Within DFT (r2SCAN), W at an interstitial site in zinc-blende GeSi (ordered approximant, zero net defect charge) is found to have a minimum tungsten–silicon separation r_min of 2.44 Å, a W–Si stretching force constant for the nearest Si atom of 6.3 eV/Å², a d(W–Si) for the 2nd–4th nearest Si atoms of 2.46 Å, a bond-stretching force constant between tungsten and each of its 2nd to 4th closest silicon atoms of 6.3 eV/Å², a radial distance R of the 6 nearest Ge atoms from W of 2.83 Å and a W–Ge stretching force constant for the 6 nearest Ge neighbors of 3.0 eV/Å².